DFT (r2SCAN) gives HfRh2P2 in P-3m1 a mean Bader basin volume (Hf) of 13.0 Å³, a mean Bader basin volume (Rh) of 16.5 Å³ and a mean Bader basin volume (P) of 15.8 Å³.
r2SCAN+rVV10 predicts that Cd(NO3)2·4H2O in Fdd2 has a mean Bader basin volume (N) of 5.5 Å³, a mean Bader basin volume (H) of 1.7 Å³, a mean Bader basin volume (Cd) of 13.8 Å³ and a mean Bader basin volume (O) of 15.2 Å³.